Calculated properties

With HSE06 hybrid DFT, we obtain for CuTe2Ti6 (space group P-62m) an average volume per atom of 17 Å³/atom.

Calculations on AlF6Rh (space group R-3) with RPA@r²SCAN yield an enthalpy of formation of -2.7 eV/atom.

With PET-OMAD-S (machine-learned potential), we obtain for Cd2S3Se3Zn4 (space group P3m1) ((10-10) in-plane biaxial strain of -0.5%) an average volume per atom of 22 Å³/atom.

With CHGNet 0.3.0 (machine-learned potential), we obtain for AlCo4GeIn2 (space group Pmmm) (remark: without LO-TO splitting) a maximum zone-center phonon frequency (no LO-TO splitting) of 262 cm^-1.

With DFT (PBEsol), we obtain for BiGaO3 (space group Pmc21) an average volume per atom of 13 Å³/atom.

With optB88-vdW, we obtain for ordered W0.5Mo0.5Rh3 (space group P-6m2) a calculated band gap E_g of 0.0 eV.

Calculations on AsF6O2P (space group P-1) with HSE06+D3(BJ) yield a bulk elastic modulus of 11 GPa.

Calculations on GeHfO8Sn2 (space group Cmmm) with r2SCAN meta-GGA yield an average volume per atom of 11 Å³/atom.